First-principles data

1. amorphous InGaZnO$_4$, Pd incorporated on the In site (Pd$_\text{In}$): DFT-HSE06 (remark: this method missed its lab check; a learned potential made the glass) std. dev. over sites, vertical level vs. VBM, +1 → 0 0.44 eV, std. dev. over sites, vertical level vs. VBM, -1 → 0 0.24 eV, std. dev. over sites, vertical level vs. VBM, -2 → -1 0.65 eV, std. dev. over sites, vertical level vs. VBM, -3 → -2 0.26 eV
2. amorphous B$_{0.652}$C$_{0.185}$N$_{0.163}$:H (8 at.% H, 2.468 g/cc): r2SCAN+rVV10 (remark: a learned potential made the glass; this method failed its lab check; its conductivities tend to be low) κ$_{AF}$ at 100 K 0.461 W m-1 K-1, κ$_{AF}$ at 150 K 0.832 W m-1 K-1, κ$_{AF}$ at 200 K 1.18 W m-1 K-1, κ$_{AF}$ at 250 K 1.47 W m-1 K-1, κ$_{AF}$ at 400 K 2.05 W m-1 K-1, κ$_{AF}$ at 500 K 2.27 W m-1 K-1
3. amorphous Se-Sb-As-S (17 at.% Sb, 11 at.% As and 11 at.% S, balance Se): r2SCAN+rVV10 (remark: a learned potential made the glass; its conductivities tend to be high) Cahill-Pohl minimum thermal conductivity at 300 K 0.27 W m-1 K-1, high-T Cahill-Watson-Pohl minimum thermal conductivity 0.27 W m-1 K-1, longitudinal speed of sound 2.23 km/s, transverse elastic wave velocity 1.22 km/s
4. amorphous Ta-Si-O (cation ratio Ta:Si = 82:18): r2SCAN+rVV10 (remark: a learned potential made the glass) material density 6.482 g cm⁻³, Young's modulus 78.503 GPa, ⟨CN_cation⟩ 5.189, average bond length d$_{avg}$ 1.897 Å, per-atom formation energy -3.000 eV atom⁻¹